- tetragonal ordered Ba0.5Sr1.5CaMoO6 (space group P-4m2, no. 115): r2SCAN meta-GGA atomic volume 14.3 Å3/atom
- trigonal ordered Cd0.5Hg0.5S (space group P3m1, no. 156): PBE+D3(BJ) atomic volume 26.0 Å3/atom
- monoclinic ordered PbSe0.6Te0.4 (space group C2/m, no. 12): MACE-MPA-0 (machine-learned potential) atomic volume 32.3 Å3/atom
- monoclinic ordered In0.2Al0.8P0.5Sb0.1As0.4 (space group Cm, no. 8): DFT (PBE) atomic volume 23.7 Å3/atom
- tetragonal InHF2 (space group P4/mmm, no. 123): DFT (PBE) atomic volume 16.8 Å3/atom
- Hg2AlIn3Te8 (space group C2): PBEsol+D3 atomic volume 32.9 Å3/atom
- monoclinic ordered Hf0.5Ti0.5SSe (space group Pm, no. 6): PBE+D3(BJ) atomic volume 21.1 Å3/atom
- trigonal Mg2Zn4SSe5 (space group P3m1, no. 156): PET-OMAD-S (machine-learned potential) atomic volume 23.0 Å3/atom